{"compound": "ZnMgSe2", "space_group": "P-4m2, #115", "system": "Na-on-Mg substitution, chemically ordered alloy, elemental reservoirs (Δμ_i = 0 for all species)", "method": "rev-vdW-DF2 with HSE06 band edges", "remark": "not checked against measurements", "formation energy with the Fermi level at midgap [eV]": 1.62, "lowest-formation-energy charge state at midgap [e]": -1}
{"compound": "a-SnO2", "system": "reaction Sn-O + CH3OH → Sn-OCH3 + H-O of one molecule with one Sn-O bond, for cleavage of one 1.92 Å bond selected for a low transition-state energy, where the attacked Sn has 6 O neighbors and the departing O has 2 Sn neighbors, with an Sn–O–Sn angle of 140°", "method": "r²SCAN+rVV10", "remark": "a learned potential made the glass; other bonds change too", "ΔE_ZPE (free gas + empty glass → pre-reactive complex) [eV]": 0.11}
{"compound": "bixbyite In2O3", "space_group": "Ia-3", "system": "N on O's site next to Zn on In's site, charge +2, spin 1, on the In site with 6 O at a mean 2.19 Å, about C1 symmetry, nucleus: In with 5 O at 2.09 to 2.18 Å, 2.68 Å from the atom with the most spin", "method": "r²SCAN on HSE06 geometries", "remark": "the isotropic part lacks core polarization", "¹¹⁵In isotropic hyperfine constant [MHz]": -18.4, "axial hyperfine parameter b for indium-115 (with A∥ = a + 2b) [MHz]": 4.50}
{"compound": "reaction Cu(P(CH3)3)(Cp)* + H* → Cu(P(CH3)3)* + CpH* on Al-terminated θ-CuAl2(001) precovered with 16.4 H per nm²", "system": "A = 1.83 nm²", "method": "rev-vdW-DF2", "remark": "this method missed its lab check on clean surfaces' barriers; the surface itself rearranges; the layer rearranges into a higher form than its reference, and a lower one may exist; the barrier may be too high, as the path starts above the reactants' lowest state; may include a further rebuilding of the surface; DFT didn't follow the whole path", "energy barrier measured from the isolated adsorbed reactants [eV]": 0.84}
{"compound": "gas-phase insertion Ru(CH3)Cp(CO)2 + SiF2 → Ru(SiF2CH3)Cp(CO)2", "method": "PW6B95-D3(BJ)//ωB97X-D3(BJ)", "remark": "the same calculation in ωB97M-V missed its lab check on transition metals' reaction enthalpies", "H(products) − H(reactants) at 298 K [kJ mol⁻¹]": -290.8}
{"compound": "GaN (gallium(III) nitride)", "system": "complex of a S-on-N substitution and a Be-on-Ga substitution, charge 0, atom: Be with 3 N at 1.75 to 1.76 Å and 1 S at 2.14 Å, part of the defect", "method": "r2SCAN meta-GGA", "ground-state partial charge on beryllium from Bader analysis [e]": 1.70}
{"compound": "NbC (niobium(IV) carbide)", "space_group": "Fm-3m, #225", "system": "stretched along [111], otherwise unconstrained", "method": "DFT (PBEsol)", "true stress σ at a tensile strain of 1% [GPa]": 4.46, "true stress σ at a tensile strain of 2.5% [GPa]": 11.1, "true stress σ at a tensile strain of 5% [GPa]": 21.6, "true stress σ at a tensile strain of 7.5% [GPa]": 31.5, "true stress σ at a tensile strain of 10% [GPa]": 40.8}
{"compound": "GaP (gallium(III) phosphide)", "system": "complex of a vacant P site and a Si-on-Ga substitution, charge +1, spin 1/2, about Cs symmetry, nucleus: P with 4 Ga at 2.35 to 2.38 Å, 5.89 Å from the atom with the most spin, mean of 2 alike", "method": "r²SCAN on HSE06 geometries", "remark": "this charge is never the stable one", "Voronoi atomic spin population ρ [electrons]": 0.044}
{"compound": "β-ZrF4(100) with one added ZrF4 unit", "system": "reaction Zr* + 4 F* + 4 SiI4(g) → ZrI4(g) + 4 SiFI3(g) at the added Zr atom (originally bonded to 6 F), 1.54 nm² cell", "method": "HSE06-D3(BJ)//r²SCAN+rVV10", "remark": "r2SCAN+rVV10 missed its lab check on which materials etch", "overall energy of reaction per atom etched [eV]": 0.88}
{"compound": "reaction NiCp(NO)* → Ni(NO)* + (Cp)* on Ni-terminated δ-Ni2Si(100) (axes b < a < c) precovered with 13.4 Si per nm²", "system": "A = 1.05 nm²", "method": "rev-vdW-DF2", "remark": "this method missed its lab check on clean surfaces' barriers; an adsorbed state may be short-lived; the barrier may be too high, as the path starts above the reactants' lowest state; the surface itself rearranges; DFT didn't follow the whole path", "forward activation barrier from the adsorbed reactant [eV]": 1.56}
{"compound": "interface-adjacent O vacancy in the Al2O3/In0.5Ga0.5As(001) heterostructure with a cation-terminated In0.5Ga0.5As surface", "system": "0.0 Å into the amorphous Al2O3 from interface 2, the lower cation-terminated (001) face of In0.5Ga0.5As against Al2O3, total charge +1, reaction: H in the O vacancy → the vacancy + H on a nearby anion", "method": "r2SCAN meta-GGA", "remark": "one path at one site in one model; the products have a lower arrangement; not checked against measurements", "activation energy of the reverse reaction [eV]": 0.65, "reaction energy [eV]": 1.27}
{"compound": "bare (010) surface of NiSi (space group Pnma, b < a and b < c)", "system": "surface Si atom (bonded to 4 Ni and Si, and to C of the adsorbate; level with the adsorbate-free surface's top heavy atom) beside intact adsorbed CoCp2, areal coverage of 0.89 per square nanometer", "method": "RPBE ΔSCF on r²SCAN+rVV10 geometries", "remark": "its lab check passed, but had no case like this; the thin slab distorts; the surface is metastable, as it has a lower form; partly dissociated, with a bond stretched by over 18%; a bond of the surface opens", "BE(Si 2p3/2) relative to the Fermi edge with single-line experimental calibration [eV]": 99.52, "Si 2p3/2 core-level shift with respect to the substrate line [eV]": -0.15}
{"compound": "polar orthorhombic (Pca21) Hf0.5Zr0.5O2 with La on 3.12% of the cation sites and H on 1.56% of the anion sites", "system": "stress-free, one quasi-random Zr16Hf15LaO63H cell", "method": "r²SCAN+rVV10", "unit-cell volume per cation site [Å3]": 33.81, "average polar distortion amplitude per anion, measured from the fluorite positions [Å]": 0.283}
{"compound": "amorphous In-Ga-Zn oxide (In:Ga:Zn = 1:1:2)", "system": "O atom (bonded to 1 In and 2 Ga; 3.41 Å from the defect) at an O vacancy with one H 3.1 Å away (charge -1; as H on metal; the missing O was bonded to 2 Ga and 1 Zn; the metals nearest to the vacant site are In at 1.8 Å, Zn at 2.1 Å, Ga at 2.7 Å, In at 3.0 Å and Ga at 3.1 Å)", "method": "r2SCAN meta-GGA", "remark": "not checked against measurements; a learned potential made the glass; it may ionize in a larger cell; metals trap two of the electrons, and in HSE06 such forms are almost never as stable as charge +1; without the cell's charged background, about 0.2 eV higher per unit of positive charge; with the core hole its sign may differ", "O 1s binding energy shift without final-state effects, relative to the O average in the defect-free film [eV]": -0.19, "initial-state ΔBE(O 1s) vs. the same atom without the defect [eV]": -0.13}
{"compound": "CuCl(110)", "system": "reaction Cu(DME)* + Cl* → Cu vacancy + CuCl(DME)(g) (DME = 1,2-dimethoxyethane) at a top Cu atom (originally bonded to 3 Cl), 1.60 nm² cell", "method": "ωB97M-V//r²SCAN+rVV10", "remark": "not checked against measurements; the whole slab distorted, so it may not be the real surface", "etch product desorption energy [eV]": 2.23}
{"compound": "SiCl4(ads) → SiCl3(ads) + Cl(ads) on Si-terminated TaSi2(10-12) at an Cl precoverage of 7.9 nm⁻²", "system": "A = 1.53 nm²", "method": "harmonic transition-state theory on optB88-vdW//rev-vdW-DF2", "remark": "the same calculation in rev-vdW-DF2 missed its lab check on clean surfaces' barriers; the surface itself rearranges; the layer rearranges into a lower form than its reference; the layer has a lower arrangement that the search missed; the barrier may be too high, as the path starts above the reactants' lowest state; counts from the reactant's rearranged layer; the top may be too high, as its layer is in a higher form than the reactant's; may include a further rebuilding of the surface; DFT didn't follow the whole path; may be too fast, as any rise to the separated fragments isn't counted", "log10 of the forward rate constant in s⁻¹ at 200 °C": -11.3, "log10 of the forward rate constant in s⁻¹ at 300 °C": -7.3, "log10 of the forward rate constant in s⁻¹ at 400 °C": -4.5}